When an interstitial molybdenum atom (Mo_i) in monoclinic HfO2 (space group #14) (charge +2, spin 1, about Ci symmetry, nucleus: Hf with 7 O at 2.03 to 2.25 Å, 3.3 Å from the atom with the most spin, mean of 2 alike) is calculated with r²SCAN on HSE06 geometries (remark: hardly checked against measurements for such a metal; the ground state is unsure; the isotropic part lacks core polarization), the ¹⁷⁷Hf Fermi contact hyperfine interaction is 2.26 MHz and the ¹⁷⁷Hf anisotropic hyperfine parameter b (A∥ = a + 2b) is 0.11 MHz.
We ran hybrid DFT (HSE06) on Al on Zr's site in HfZrO4 (space group Pc) (polar orthorhombic phase, Hf and Zr in alternate (001) planes, charge +1, spin 1, about C1 symmetry, nucleus: Hf with 7 O at 2.09 to 2.21 Å, 2.17 Å from the atom with the most spin) (remark: a lower, rearranged state exists; the isotropic part lacks core polarization) and found that its ¹⁷⁷Hf Fermi contact hyperfine interaction is -10.1 MHz and its ¹⁷⁷Hf anisotropic hyperfine parameter b (A∥ = a + 2b) is -0.42 MHz.